In the lab, Ag2Se (phase not stated) shows a band gap of 0.15 eV (298 K, direct). HSE06 gives the silver selenide Ag2Se (No. 62) a theoretical E_g of 0.18 eV. derived from HSE06, and from the study of self-trapping (r2SCAN, with the carrier's self-interaction removed), with any spin-orbit correction predicts that the sodium zinc sulfide Na2ZnS2 (No. 72) has a theoretical energy gap, corrected for any spin-orbit coupling, minus the depth of the self-trapped hole (STH) state measured from the VBM of 2.56 eV. PBEsol predicts that a (210) slab of Zr-Ta-Al compound Zr4TaAl3 (No. 140) has a workfunction of 4.07 eV. PBEsol predicts that the Ti-Ta-W compound TiTa14W (No. 65) has an E_form of 0.00 eV/atom. the study of doping limits (r2SCAN+rVV10, against HSE06's band edges) predicts that the gallium telluride Ga2Te5 (No. 87) has an upper limit of the Fermi level under n-type doping, measured down from the CBM of 0.29 eV and a p-type pinning energy relative to the VBM of 0.11 eV. HSEsol predicts that RbAg3Cu4Al8Te16 (No. 82) has a theoretical E_g of 1.99 eV. r2SCAN+U+rVV10 predicts that the nickel titanium oxide Ni7TiO16 (No. 164) has an elastic shear modulus of 51 GPa and an elastic modulus of 126 GPa. HSE06 predicts that the copper cadmium aluminum sulfide CuCd2AlS4 (No. 8) has a theoretical E_g (direct) of 1.70 eV, a theoretical E_g^SOC of 1.66 eV, a ρ_calc of 4.01 g/cm^3 and an energy above the convex hull of competing phases of 66 meV per atom.